Calculated properties

Formula, System, Method, Remark, "Free-surface segregation energy (interstitial, bulk MoSi₂ reference, solute on the MoSi₂ fracture face, negative = binding) [eV]"
interstitial O at the metastable form of the coincidence interface of tetragonal MoSi2(110) with O-terminated α-quartz SiO2(0001), "one solute atom per 1.59 nm², matched at 9:7 surface cells, rotated by 19°, SiO2 strained by 4.4% and 4%", r²SCAN, "not checked against measurements; an idealized interface, with no sites tried inside the SiO2; the partner has distorted; the clean interface may be only metastable; the host has moments that may be an artifact; the conductor would break within itself first; the fracture surfaces are metastable; the bare oxygen-rich face may have a lower form", -4.40
interstitial O at the coincidence interface of tetragonal MoSi2(110) with Ti-terminated TiN(111), "one solute atom per 0.71 nm², matched at 4:9 surface cells, rotated by 0.1°, TiN strained by 0.9% and 0.6%", r²SCAN, "not checked against measurements; an idealized interface, with no sites tried inside the TiN; the conductor would break within itself first", -4.77